Calculated properties

Calculations on Al-doped tetragonal (P42/nmc) Hf0.5Zr0.5O2 with Al on 6.25% of cation sites and compensating vacancies on 1.56% of O sites (lattice-matched to the polar phase's (001) plane under +1% biaxial strain, own minimum-energy orientation, cation disorder from a single Hf15Zr15Al2O63 SQS) with r²SCAN+rVV10 (remark: the tetragonal cell is distorted, and is tetragonal only on average) yield an average bond distance of Al to its bonded neighbors of 1.814 Å.
Calculations on tetragonal (P42/nmc) HfO2 co-doped with 6.25 at.% Al and 6.25 at.% Ta (cation basis) (lattice-matched to the polar phase's (001) plane under 0% biaxial strain, own minimum-energy orientation, cation disorder from a single Hf28Al2Ta2O64 SQS) with r²SCAN+rVV10 (remark: the tetragonal cell is distorted, and is tetragonal only on average) yield an average bond distance of Al to its bonded neighbors of 1.796 Å and an average bond distance of Ta to its bonded neighbors of 2.026 Å.